We ran binary-encounter-Bethe (BEB) theory on G0W0 levels//ωB97X-D3(BJ) on gaseous Ru(allyl)I (name: (allyl)iodoruthenium) (remark: not checked against measurements) and found that its σ_ion (total, electron impact, 10 eV) is 0.958 Å², its σ_ion (total, electron impact, 12 eV) is 2.86 Å², its σ_ion (total, electron impact, 15 eV) is 5.83 Å², its σ_ion (total, electron impact, 20 eV) is 10.2 Å², its σ_ion (total, electron impact, 30 eV) is 15.9 Å² and its σ_ion (total, electron impact, 50 eV) is 19.8 Å².
When an O atom (bonded to 1 In and 3 Ga; 2.73 Å from the defect) at an O vacancy holding two H (charge +2; as one H on metal and a hydroxyl; the missing O was bonded to 3 Ga; nearest metals Ga at 1.9 Å, Ga at 2.2 Å, Ga at 2.3 Å, In at 3.5 Å and Ga at 3.7 Å) in In-Ga-O in the amorphous phase (In:Ga at. ratio 1:5) is calculated with r²SCAN (remark: such values missed their lab check; a learned potential made the glass), the ¹⁷O C_Q is 4.33 MHz and the asymmetry parameter η of the electric field gradient tensor is 0.78.